First-principles data

- hexagonal W2N3: r²SCAN+rVV10 D(E) averaged from about 0.2 eV below to about 0.2 eV above EF 0.360 states/eV per atom
- SnPtS4 in P-3m1, neutral Sn interstitial, 36-atom cell: HSE06+D3(BJ) theoretical width of the largest electronic gap close to EF 0.216 eV, theoretical E_LUMO − E_HOMO 0.000 eV